First-principles data

We ran SCAN+rVV10 on Ba₂SrZn₃O₆ [C2, no. 5] and found that its harmonic average of the effective mass of holes over crystal directions is 2.276 m0 and its alloy formation enthalpy from the P3121 parent compounds BaZnO₂ and SrZnO₂ is 1.235 meV/atom.